Computed values

- WNa7 in Pm-3: PBE+rVV10L (remark: doubtful: it includes the strain energy of another functional's geometry) alloy formation energy referenced to the Pm-3n phases of sodium and tungsten 835.5 meV atom⁻¹